Computed values

When an In atom (bonded to 5 O; 2.55 Å from the defect) at interstitial H (charge +1; as a hydroxyl; nearest metals Ga at 2.3 Å, Zn at 2.5 Å, Zn at 2.5 Å, In at 2.6 Å and Zn at 2.7 Å) in amorphous InGaZnO4 is calculated with DFT-r2SCAN (remark: such values missed their lab check, which had only other elements; a learned potential made the glass), the nuclear quadrupole interaction constant C_Q(¹¹⁵In) is 186 MHz and the EFG asymmetry parameter η is 0.63.

We ran transition-state theory on r2SCAN+rVV10 on the reaction [C4H9S]* + Mo(NtBu)2(NMe2)2 → NMe2* + [C4H9S]Mo(NtBu)2(NMe2) (Mo(NtBu)2(NMe2)2 = bis(tert-butylimido)bis(dimethylamido)molybdenum) at a full inhibitor layer of butanethiol (bound by BuSH → C4H9S* + ½ H2; 5.9 per nm²), less one molecule per cell, on bare Mo(110) (1.54 nm² cell, gas at 10 Pa) (remark: not checked against measurements; an inhibitor lifts off the surface, over an unknown barrier; from a constrained structure, not a true saddle; its electronic state is in doubt; with estimated vibrations) and found that its log10(A / s⁻¹) for the reaction from the adsorbed state at 250 °C is 9.5 and its log10(k/s⁻¹) from the adsorbed state at 250 °C is -49.6.

We ran r2SCAN+rVV10 on a surface Ni atom (bonded to H, 6 Al and 4 Ni, and to B of the adsorbate; 0.1 Å below the adsorbate-free surface's top heavy atom) beside intact adsorbed BH3 on bare NiAl (110) substrate (1.08 nm⁻² coverage) and found that its Ni-H bond distance is 1.64 angstrom, its shortest Ni–Al bond length is 2.46 angstrom, its longest Ni–Al bond length is 2.58 angstrom, its shortest Ni-Ni bond distance is 2.74 angstrom, its maximum Ni–Ni bond length is 2.93 angstrom and its interatomic distance of the Ni-B bond (substrate to adsorbate) is 2.13 angstrom.

When the polar Pca2₁ phase of ZrO2 with 12.5 cat.% Y and compensating vacancies on 3.12% of O sites (Zr28Y4O62 SQS (one configuration), (001) film, in-plane strain +2% biaxial, single domain, long axis labelled 1, polarization axis labelled 3 with its sense taken from the fluorite parent) is calculated with DFT-PBEsol (remark: not checked against measurements; a more distorted form of the stress-free polar phase is lower), the substrate-clamped piezoelectric constant d33,f in the out-of-plane direction is -5.11 pm/V.

When the gas-phase reaction Rh(EtCp)(cod) → Rh(CH3)(cod) + cyclo[C(CH2)CHCHCHCH] (cod: 1,5-cyclooctadiene) is calculated with r2SCAN+rVV10//PBE0-D3(BJ) (remark: not checked against measurements), the heat of reaction, ΔH, at 298 K is 313.0 kJ/mol.

We ran DFT-r2SCAN on a solute Bi atom at the [001] symmetric tilt CSL boundary Σ17(410) in fcc Cu (solute on the Cu site 2.2 Å away from the interface plane, boundary area of 0.79 nm² per solute atom) (remark: this method missed its lab check) and found that its E_seg vs. substitutional solute in bulk Cu (E_seg < 0: segregation favored) is -0.68 eV.

When a Si vacancy near the interface of Si4O5N2 on Si(001) (0.6 Å into the Si from interface 2, at a site bonded to 2 O + 2 Si, Fermi level at the VBM of Si, against Si) is calculated with HISS (remark: one site in one model; the defect moves or rebonds away from this site; includes a wider rearrangement of the stack; probably a metastable form; not checked against measurements), the E^f (q = -1) is 4.92 eV.

When the gas-phase reaction BMe(OH)2 → B(OH)2 + Me is calculated with PBE0-D3(BJ) (remark: not checked against measurements), the enthalpy of bond dissociation at 298 K is 428.9 kJ/mol and the ΔrS(298 K, 1 bar) is 150 J/(mol K).

We ran HSE06 on r2SCAN geometries on an In atom (bonded to 6 O at 2.10 to 2.55 Å) in amorphous In-Ga oxide (In:Ga = 1:1) (defect-free, quenched sample 4) (remark: such values missed their lab check, which had only other elements; a learned potential made the glass; the sign means little, as η is near 1) and found that its nuclear quadrupole interaction constant C_Q(¹¹⁵In) is 149 MHz.

We ran HISS on an O vacancy near the interface of Hf0.5Zr0.5O2/SiO2 on Si(001) (4.7 Å into the amorphous Hf0.5Zr0.5O2 from interface 3, the second interface of SiO2 with Hf0.5Zr0.5O2, at a site bonded to 2 Hf + 1 Zr, Fermi level at the VBM of Si, against O2 molecules) (remark: one site in one model; includes a wider rearrangement of the stack; not converged with the cell's size; not checked against measurements) and found that its E^f (q = +1) is 5.90 eV.

When the reaction CoCl* → Co* + Cl* on Co/Si-terminated CoSi(100) precovered with 15.4 Si per nm² (simulation cell of 1.17 nm² in the surface plane) is calculated with RPBE//rev-vdW-DF2 (remark: the surface itself rearranges; the layer rearranges into a higher form than its reference, and a lower one may exist; the top lies below the separated reactants or products), the barrier height from the adsorbed reactant to the transition state is -0.18 eV, the reverse Ea relative to isolated adsorbed products is 1.05 eV and the transition-state energy relative to that on the clean surface, both referenced to the gas phase is -1.29 eV.

We ran HSE06 ΔSCF on r2SCAN+rVV10 geometries on a C atom (in C2H6In; bonded to 3 H and In; one of 2 alike) of reacted InMe3 (split into C2H6In (on F) and CH3 (on Al)) on amorphous Al2O3 with 7.2 F per nm² (coverage 0.90 per nm²) (remark: its lab check passed, but had no case like this; one small patch, and a learned potential made the glass; the surface is metastable, as it has a lower form; other products may be lower) and found that its C 1s core-electron binding energy (CEBE) from the adsorbate-free substrate's vacuum level on a scale anchored to one measured line is 291.07 eV.